Simulation summary

We ran transition-state theory on HSE06-D3(BJ)//r2SCAN+rVV10 on dicarbonyl(cyclopentadienyl)cobalt adsorbed on a full inhibitor layer of bis(dimethylamino)dimethylsilane (bound by SiMe2(NMe2)2 + H* → SiC4H12N* + C2H7N; 2.1 per nm²), less one molecule per cell, on amorphous SiO2 with 4.1×10¹⁴ OH/cm² (1.45 nm² cell, gas at 10 Pa) (remark: not checked against measurements; one patch of a glass that a learned potential made; the reference layer relaxed to a lower form; the slab has a lower form; with estimated vibrations) and found that its log10 of the equilibrium fractional coverage of the molecular (non-dissociated) precursor state at 250 °C, ignoring its reactions is -7.4. When triisobutylaluminium adsorbed on a full inhibitor layer of butanethiol (bound by BuSH → C4H9S* + ½ H2; 6.1 per nm²), less one molecule per cell, on bare W(110) (1.48 nm² cell, gas at 10 Pa) is calculated with transition-state theory on r2SCAN+rVV10 (remark: not checked against measurements; the reference layer relaxed to a lower form; with estimated vibrations), the log10 of the equilibrium fractional coverage of the molecular (non-dissociated) precursor state at 250 °C, ignoring its reactions is -9.4. When HfI4 adsorbed on a full inhibitor layer of butylphosphonic acid (bound by BuPO3H2 → PC4H10O3* + ½ H2; 5.4 per nm²), less one molecule per cell, on pristine Cu(111) (1.48 nm² cell) is calculated with rev-vdW-DF2//r2SCAN+rVV10 (remark: not checked against measurements; the reference layer relaxed to a lower form), the adsorption energy for molecular (undissociated) adsorption, negative if favorable is -0.35 eV. We ran transition-state theory on r2SCAN+rVV10 on the reaction C2F3O2* → CF3* + CO2 at a full inhibitor layer of CF3COOH (bound by CF3COOH → C2O2F3* + ½ H2; 5.6 per nm²) on pristine (100) surface of TiN (1.78 nm² cell) (remark: this method missed its lab check on layers' densities and losses; a higher saddle may lie on the way; with estimated vibrations) and found that its Arrhenius activation energy of the forward reaction at 250 °C is 2.98 eV, its log10 of the forward pre-exponential factor (in s⁻¹) at 250 °C is 13.2, its log10 of the first-order rate constant of the forward reaction in s⁻¹ at 250 °C is -15.5 and its log kb (base 10, backward reaction, s⁻¹) at 250 °C is 2.7. When the reaction Ru(tmm)(CO)3 → Ru(tmm)(CO)2* + CO* (Ru(tmm)(CO)3 = tricarbonyl(trimethylenemethane)ruthenium) at a full inhibitor layer of (3-aminopropyl)triethoxysilane (bound by APTES → SiC9H22NO3* + ½ H2; 1.3 per nm²), less one molecule per cell, on pristine Ru(0001) (1.57 nm² cell) is calculated with r2SCAN+rVV10 (remark: not checked against measurements), the adsorbed-product state energy with respect to the isolated reactants is -4.17 eV. We ran r2SCAN+rVV10 on the reaction MoF6 → MoF4* + F* + F* at a full inhibitor layer of ethanol (bound by EtOH → C2H5O* + ½ H2; 5.9 per nm²), less one molecule per cell, on pristine Mo(110) (1.54 nm² cell) (remark: the inhibitors move aside, over an unknown barrier; the reference layer relaxed to a lower form) and found that its shortest reacting Mo–F bond distance in the transition-state structure, of 3 is 2.05 Å, its longest reacting Mo–F bond distance in the transition-state structure, of 3 is 2.63 Å and its reacting Mo–Mo distance in the transition state is 2.69 Å. When the reaction O-H* + HfI4 → O-HfI3* + HI at a full inhibitor layer of (dimethylamino)trimethylsilane (bound by SiMe3(NMe2) + H* → SiC3H9* + C2H7N; 2.5 per nm²) on amorphous HfO2 with 6.7×10¹⁴ OH/cm² (1.19 nm² cell, gas at 10 Pa) is calculated with transition-state theory on optB88-vdW//r2SCAN+rVV10 (remark: not checked against measurements; one patch of a glass that a learned potential made; with estimated vibrations), the Arrhenius activation energy Ea with the adsorbed state as initial state, T = 250 °C is 1.43 eV, the log kb (base 10, backward reaction, s⁻¹) at 250 °C is -1.2, the Ea for desorption of the gaseous product (Arrhenius, 250 °C) is 0.42 eV, the lg(k_des/s⁻¹) for gaseous product desorption, T = 250 °C is 11.4 and the log10 of the probability of reaction per gas-surface collision at 250 °C is -10.1. We ran transition-state theory on rev-vdW-DF2//r2SCAN+rVV10 on the reaction C8H11O2Si* + H* → C6H6 + C2H6O2Si* at a full inhibitor layer of trimethoxy(phenyl)silane (bound by SiPh(OMe)3 + H* → SiC8H11O2* + CH4O; 1.8 per nm²) on amorphous Al2O3 with 7.2×10¹⁴ OH/cm² (1.11 nm² cell) (remark: r2SCAN+rVV10 missed its lab check on layers' densities and losses; one patch of a glass that a learned potential made; the slab has a lower form; with estimated vibrations) and found that its log10 of the net rate per site in s⁻¹ at 150 °C, for this reaction in the absence of competing ones is -4.0, its log10 of the net rate per site in s⁻¹ at 250 °C, for this reaction in the absence of competing ones is -0.8, its log10 of the net rate per site in s⁻¹ at 350 °C, for this reaction in the absence of competing ones is 1.4 and its log10 of the net rate per site in s⁻¹ at 450 °C, for this reaction in the absence of competing ones is 2.9. When the reaction [C4H9S]* + Hf(NMe2)4 → NMe2* + [C4H9S]Hf(NMe2)3 (Hf(NMe2)4 = tetrakis(dimethylamido)hafnium) at a full inhibitor layer of butanethiol (bound by BuSH → C4H9S* + H*; 4.4 per nm²), less one molecule per cell, on clean NiSi(010) (Pnma setting, b the shortest axis) (1.13 nm² cell) is calculated with rev-vdW-DF2//r2SCAN+rVV10 (remark: not checked against measurements; crowded by its periodic images; from a constrained structure, not a true saddle; the reference layer relaxed to a lower form; the slab has a lower form), the transition-state energy relative to the adsorbed state is 2.26 eV. When the reaction [C2H5O]* + Hf(NMe2)4 → NMe2* + [C2H5O]Hf(NMe2)3 (Hf(NMe2)4 = tetrakis(dimethylamido)hafnium) at a full inhibitor layer of ethanol (bound by EtOH + OH* → C2H5O* + H2O; 5.7 per nm²) on wurtzite CoO(0001) with 5.7 bridging OH per nm² (a model of native cobalt oxide) (1.40 nm² cell) is calculated with rev-vdW-DF2//r2SCAN+rVV10 (remark: not checked against measurements; an unconfirmed saddle; this method nearly closes the oxide's gap), the ETS − E(separated reactants) is 1.60 eV and the transition-state energy relative to the adsorbed state is 2.18 eV. When tetrakis(ethylmethylamido)hafnium adsorbed on Si(100)-(2×1), with one OH and one H on each dimer, and every OH on the same side of the row (1.18 nm² cell) is calculated with r2SCAN+rVV10 (remark: not checked against measurements; crowded by its periodic images), the adsorption energy for molecular (undissociated) adsorption, negative if favorable is -1.26 eV. We ran r2SCAN+rVV10 on H2 adsorbed on amorphous WO3 with 4.1 OH/nm² (native-oxide model for W) after O-H* + MoCl5 → O-MoCl4* + HCl (1.46 nm² cell) (remark: one patch of a glass that a learned potential made; the precursor's own reaction is doubtful) and found that its change in the cell's dipole moment on adsorption (positive if its positive end points outward) is 0.00 e Å, its ZPE correction to E_ads is 0.02 eV and its entropy of adsorption in the harmonic approximation at 250 °C and 1 bar is -45 J/(mol K).